Calculated properties

polar orthorhombic (Pca21) HfO2 with Y on 12.5% of the cation sites and compensating vacancies on 3.12% of the O sites, (001) film at -2% biaxial strain, one quasi-random Hf28Y4O62 cell
functional: HSE06 on r2SCAN+rVV10 geometries
remark: not checked against measurements
computed E<sub>gap</sub> (counting any defect levels): 5.52 eV

m-phase HfO<sub>2</sub> (P21/c), Sr dopant at 3.12% of cation sites, O vacancies at 1.56% (charge-compensating) and 1.56% (uncompensated) of O sites, fully relaxed Hf<sub>31</sub>SrO<sub>62</sub> supercell, one special quasi-random structure
functional: HSE06 on r2SCAN+rVV10 geometries
remark: not checked against measurements
computed E<sub>gap</sub> (counting any defect levels): 2.00 eV

Be-doped antipolar orthorhombic Pbca HfO<sub>2</sub> with 3.12% Be on the cation sites and 1.56% charge-compensating O vacancies on the O sites, in-plane cell vectors of the polar phase's (001) plane scaled by 0% biaxial strain, own orientation of lowest energy, one special quasi-random Hf<sub>31</sub>BeO<sub>63</sub> cell
functional: LDA
remark: not checked against measurements
computed E<sub>gap</sub> (counting any defect levels): 3.67 eV

layer-ordered wurtzite AlN with all dopants in every second basal plane (Mg on 25% and Hf on 25% of all cation sites), unstrained Al<sub>24</sub>Mg<sub>12</sub>Hf<sub>12</sub>N<sub>48</sub> supercell
functional: HSE06 on r2SCAN+rVV10 geometries
remark: this method missed its lab check
computed E<sub>gap</sub> (counting any defect levels): 2.36 eV

rs-ZnO with 12.5% La and 6.25% charge-compensating vacancies on the cation sites, fully relaxed Zn<sub>39</sub>La<sub>6</sub>O<sub>48</sub> supercell, one special quasi-random structure
functional: HSE06 on r2SCAN+rVV10 geometries
remark: this method missed its lab check
computed E<sub>gap</sub> (counting any defect levels): 3.22 eV

P21/c monoclinic phase of HfO<sub>2</sub> with Al dopants on 6.25% of cation sites and W co-dopants on 3.12%, fully relaxed Hf<sub>29</sub>Al<sub>2</sub>WO<sub>64</sub> supercell, one special quasi-random structure
functional: HSE06 on r2SCAN+rVV10 geometries
remark: not checked against measurements
computed E<sub>gap</sub> (counting any defect levels): 3.81 eV

rock-salt AlN co-doped with 4.17 at.% Sr and 4.17 at.% Ge (cation basis), fully relaxed Al<sub>44</sub>Sr<sub>2</sub>Ge<sub>2</sub>N<sub>48</sub> supercell, one special quasi-random structure
functional: HSE06 on r2SCAN+rVV10 geometries
remark: this method missed its lab check
computed E<sub>gap</sub> (counting any defect levels): 4.05 eV

P42/nmc-phase ZrO<sub>2</sub> containing Al on 12.5% of cation sites and compensating vacancies on 3.12% of O sites, with the dopants grouped on neighbouring sites, unstrained Zr<sub>28</sub>Al<sub>4</sub>O<sub>62</sub> supercell
functional: HSE06 on r2SCAN+rVV10 geometries
remark: not checked against measurements
computed E<sub>gap</sub> (counting any defect levels): 5.30 eV

rock salt AlN with Zn on 8.33% of the cation sites and Sn on 8.33% of the cation sites, stress-free, one quasi-random Al40Zn4Sn4N48 cell
functional: HSE06 on r2SCAN+rVV10 geometries
remark: this method missed its lab check
computed E<sub>gap</sub> (counting any defect levels): 4.44 eV

t-HfO<sub>2</sub>:Ca (P42/nmc) with 6.25% Ca on the cation sublattice and 3.12% charge-compensating V_O on the O sublattice, in-plane cell vectors of the polar phase's (111) plane scaled by 0% biaxial strain, own orientation of lowest energy, one special quasi-random Hf<sub>30</sub>Ca<sub>2</sub>O<sub>62</sub> cell
functional: HSE06 on r2SCAN+rVV10 geometries
remark: not checked against measurements; the tetragonal cell is distorted, and is tetragonal only on average
computed E<sub>gap</sub> (counting any defect levels): 5.81 eV

polar orthorhombic Hf<sub>0.5</sub>Zr<sub>0.5</sub>O<sub>2</sub> (space group 29) with a cation-site Sn fraction of 6.25%, in-plane cell vectors of the polar phase's (001) plane scaled by +2% biaxial strain, own orientation of lowest energy, one special quasi-random Hf<sub>15</sub>Zr<sub>15</sub>Sn<sub>2</sub>O<sub>64</sub> cell
functional: r2SCAN+rVV10
remark: not checked against measurements
computed E<sub>gap</sub> (counting any defect levels): 4.36 eV

Pca2₁ Hf<sub>0.5</sub>Zr<sub>0.5</sub>O<sub>2</sub> with Al on 3.12% and P on 3.12% of the cation sites, fully relaxed Hf<sub>15</sub>Zr<sub>15</sub>AlPO<sub>64</sub> supercell, one special quasi-random structure
functional: HSE06
remark: not checked against measurements
computed E<sub>gap</sub> (counting any defect levels): 5.57 eV

Pca2₁ Hf<sub>0.5</sub>Zr<sub>0.5</sub>O<sub>2</sub> with Mg on 6.25% and Nb on 12.5% of the cation sites, fully relaxed, one Hf<sub>13</sub>Zr<sub>13</sub>Nb<sub>4</sub>Mg<sub>2</sub>O<sub>64</sub> SQS, uniform switching through the tetragonal P4_2/nmc structure
functional: HSE06 on r2SCAN+rVV10 geometries
remark: the tetragonal structure is distorted
computed E<sub>gap</sub> (at the transition state): 4.49 eV

polar orthorhombic (Pca21) HfO<sub>2</sub> with Gd on 6.25% of the cation sites and compensating vacancies on 1.56% of the O sites, (001)-oriented film at 0% epitaxial strain, biaxial, one Hf<sub>30</sub>Gd<sub>2</sub>O<sub>63</sub> special quasirandom structure, uniform switching through the Pbcm phase, oxygen ions passing through the cation planes
functional: HSE06 on r2SCAN+rVV10 geometries
remark: 4f levels left out
computed E<sub>gap</sub> (at the transition state): 4.88 eV

wurtzite ZnO with Cd on 25% of the cation sites, (0001) film at +1% biaxial strain, one quasi-random Zn36Cd12O48 cell, lowest unconstrained path found for polarization reversal in 48 formula units
functional: HSE06 on r2SCAN+rVV10 geometries
computed E<sub>gap</sub> (at the transition state): 2.06 eV

(Mg, Mo)-codoped w-GaN with Mg on 25% and Mo on 8.33% of cation sites, fully relaxed Ga<sub>32</sub>Mg<sub>12</sub>Mo<sub>4</sub>N<sub>48</sub> supercell, one special quasi-random structure
functional: HSE06 on r2SCAN+rVV10 geometries
remark: this method missed its lab check
computed E<sub>gap</sub> (counting any defect levels): 1.10 eV